When Ba1 Cd1 Cu1 [P-6m2] is calculated with r2SCAN, the volumetric mass density is 5.891 g cm⁻³, the mean distance to the closest neighbouring atom is 2.995 Å, the cell parameter a is 4.696 Å, the c is 4.624 Å and the average distance from the Cd site to its 3 nearest neighbors is 2.711 Å.
As measured, Ti2Zn (I4/mmm) has a = 3.036, c = 10.678 Å (C11_b (MoSi2 type)). We ran r2SCAN on MoSi2-type Ti2Zn [I4/mmm] and found that its volumetric mass density is 5.547 g cm⁻³, its mean distance to the closest neighbouring atom is 2.748 Å, its cell parameter a is 3.023 Å, its c is 10.56 Å and its average distance from the Zn site to its 8 nearest neighbors is 2.748 Å.
When Ca4 Pd1 [Pm-3m] is calculated with r2SCAN, the volumetric mass density is 2.408 g cm⁻³, the mean distance to the closest neighbouring atom is 3.079 Å, the cell parameter a is 5.687 Å and the average distance from the Pd site to its 6 nearest neighbors is 2.844 Å.
We ran r2SCAN on H2 S1 Sr2 [I4/mmm] and found that its volumetric mass density is 3.666 g cm⁻³, its mean distance to the closest neighbouring atom is 2.586 Å, its cell parameter a is 3.855 Å, its c is 12.76 Å and its average distance from the S site to its 20 nearest neighbors is 3.550 Å.
We ran r2SCAN on SrAl2S2Se2 [Cccm] and found that its volumetric mass density is 3.389 g cm⁻³, its mean distance to the closest neighbouring atom is 2.431 Å, its cell parameter a is 6.094 Å, its lattice parameter b is 10.75 Å, its c is 10.88 Å and its average distance d_avg from Al to the 4 nearest atoms is 2.332 Å.
When Ni2 Rh1 Y1 [C2/m] is calculated with r2SCAN, the volumetric mass density is 8.626 g cm⁻³, the mean distance to the closest neighbouring atom is 2.748 Å and the average distance d_avg from Y to the 12 nearest atoms is 2.761 Å.
When Ti3Zn2Si [P4/mmm] is calculated with r2SCAN, the volumetric mass density is 5.646 g cm⁻³, the mean distance to the closest neighbouring atom is 2.707 Å, the cell parameter a is 2.746 Å, the c is 11.79 Å and the average distance from the Si site to its 12 nearest neighbors is 2.694 Å.
When chalcopyrite BeGeP2 is calculated with r2SCAN, the volumetric mass density is 3.414 g cm⁻³, the mean distance to the closest neighbouring atom is 2.212 Å, the cell parameter a is 5.184 Å, the c is 10.40 Å and the average distance d_avg from Be to the 4 nearest atoms is 2.174 Å.